First-principles data

## Fm-3m NaCl(100) on I-42d MgSiAs2(001)
r2SCAN+rVV10 with HSE06 band edges results
valence band discontinuity ΔE$_v$ (positive if higher in NaCl): -2.65 eV
conduction band discontinuity ΔE$_c$ (positive if higher in NaCl): 2.28 eV